## hexagonal LiS (space group P63/mmc, #194)
DFT (PBE) results
ρ_calc: 1.962 g cm⁻³
nearest-neighbor distance averaged over all atoms: 2.377 Å
a-axis lattice constant: 3.986 Å
cell length c: 9.592 Å
nearest-neighbor distance averaged over S atoms: 2.156 Å

## Ag, (0001)-oriented film, around 7 angstroms thick, outermost silver swapped out for indium
WC+SOC results
remark: doubtful
N(E) within ~0.2 eV of E_F: 0.309 states/eV per atom

## trigonal BeGa2Ti3 (space group P-3m1, #164)
DFT (PBEsol) results
N(E) within ~0.4 eV of E_F: 0.923 states/eV per atom

## orthorhombic TiNiSi
RPBE results
remark: doubtful: it includes the strain energy of another functional's geometry
ΔH_f: -0.81 eV/atom

## argutite (GeO2), neutral vacant oxygen site (VO), supercell of 48 atoms
r2SCAN+D3(BJ) results
calculated maximum gap around the Fermi energy: 2.344 eV
calculated occupied-unoccupied gap: 2.344 eV
experiment: undoped GeO2 (rutile, P42/mnm): band gap = 4.68 eV

## monoclinic PdPtTe2 (space group P21/m, #11)
rev-vdW-DF2 results
V/N: 23.9 Å³/atom

## PtNiSi2 (space group Pmn21)
DFT (r2SCAN) results
remark: doubtful: it includes the strain energy of another functional's geometry
ΔH_f: -0.57 eV/atom

## InGaSe2 (space group P3m1), Zn substituting for Ga (site 1 of 2), 1 in 8
DFT (LDA) results
remark: doubtful: the moment doesn't fit the electron count, so bands are partly filled on this k-mesh
calculated occupied-unoccupied gap: 0.000 eV

## beta-Sn3N4 (space group P63/m), (0001) surface, 8.6 Å film
HSEsol results
CBM depth below vacuum: 5.55 eV

## In4AlPAs4 (space group Cm), neutral In vacancy (site 1 of 4), 30-atom cell, from the pure elements
DFT (LDA) results
ΔE_f: 3.46 eV

## orthorhombic KNaLi2Te2 (space group Pmma, #51), (110)-oriented surface, d_slab = 4.6 Å
DFT (PBEsol) results
CBM depth below vacuum: 1.83 eV

## hexagonal ZnS, (11-20)-oriented surface, d_slab = 7.7 Å
HSE06@PBE results
calculated E_g^dir: 3.764 eV
experiment: bulk ZnS (2H, P63mc): band gap = 3.91 eV (2 K, gap at Gamma)